DFT results

## F5 Rb1 Si1 in C2
r²SCAN+rVV10 results
modulus of rigidity (G): 5 GPa
Young's modulus (Y): 14 GPa

## Mg3 S2 Se1 in Immm
DFT (r2SCAN) results
total (electronic + ionic) dielectric constant ε0 for screening of a point charge: 15.7

## B9 Ca1 Li1 in P4/mmm
DFT (r2SCAN) results
magnetization M: 0.0 μB/atom

## Na1 O6 Ta1 W1 in Cc
hybrid DFT (HSE06) results
computed minimum direct energy gap: 3.76 eV
bandgap calculated with spin–orbit coupling (SOC): 3.58 eV
ρ: 6.38 g cm⁻³
formation energy with respect to competing phases: 22 meV per atom

## CaPb2MgTe2O12 in Cmm2
r²SCAN+rVV10 results
magnetization M: 0.0 μB/atom

## Cl1 Ga1 H2 O2 in Cc
DFT (r2SCAN) results
bulk modulus B: 50 GPa

## Ce1 Hf1 O16 Th6 in F-43m
DD-r²SCANH with spin-orbit coupling results
computed band gap: 4.0 eV

## MgIn2Te4 in Pmn21
r²SCAN+rVV10 results
ρ: 5.16 g cm⁻³
formation energy with respect to competing phases: 7 meV per atom
E_coh per atom: 3.05 eV/atom
lab value: MgIn2Te4 (β-Cu2HgI4 type, I-42m): density 5.39 g/cm³

## ZnGe2Te in P-3m1
DFT (r2SCAN) results
magnetization M: 0.0 μB/atom

## Al8 Ni7 Sr1 in R-3m
DFT (r2SCAN) results
ρ: 5.21 g cm⁻³
formation energy with respect to competing phases: 40 meV per atom
E_coh per atom: 4.52 eV/atom
electronic DOS g(EF): 0.45 per eV per atom

## Ag1 Li1 Te4 Y2 in P3m1
r²SCAN+rVV10 results
magnetization M: 0.0 μB/atom

## Wadsley–Roth Nb9VO25, (100) surface
DFT (r2SCAN) results
ionization energy: 7.5 eV

## La2 N8 Ta3 Ti1 in Cm
DFT-PBEsol results
computed band gap: 0.0 eV

## sarcopside-type Ni3(PO4)2
r²SCAN+U results
modulus of rigidity (G): 63 GPa
Young's modulus (Y): 160 GPa

## Cr2 O5 Ti1 in P-1
r²SCAN+U results
magnetization M: 0.0 μB/atom

## Os1 Si2 in Cmce
DFT (r2SCAN) results
E_f: -0.5 eV/atom
lab value: formation enthalpy -114.7 kJ/mol

## Ca3AsN in Pnma
derived from a search for surface states (r²SCAN+rVV10) results
remark: may differ on a face or cut of like energy
surface-to-bulk band gap ratio (semilocal DFT): 51 %

## CsNaSr6Nb16O32 in Pm, (001) surface
DFT (r2SCAN) results
surface energy: 0.3 J m⁻²

## Ag3 Bi1 Cu3 O8 in R-3m
DFT (r2SCAN) results
ρ: 6.16 g cm⁻³
formation energy with respect to competing phases: 92 meV per atom
E_coh per atom: 3.56 eV/atom
electronic DOS g(EF): 0.25 per eV per atom

## Mg1 Nb1 O6 Ta1 in Cm
r²SCAN0 results
magnetization M: 0.0 μB/atom

## Nb5Ge3 in I4/mcm
DFT (r2SCAN) results
bulk modulus B: 193 GPa

## weberite-type Gd3NbO7 in Cmcm
r²SCAN+rVV10 results
average volume per atom: 14 A^3/atom

## Ag2 As1 Cu1 O4 in P1
DFT (r2SCAN) results
E_f: -0.8 eV/atom

## Bi1 In1 O3 in Pna21, interstitial Na
r²SCAN, against HSE06's band edges results
donor level below the CBM: 0.85 eV
acceptor CTL w.r.t. VBM: 3.44 eV
deepest defect energy level (above the VBM or below the CBM, whichever is closer): 0.85 eV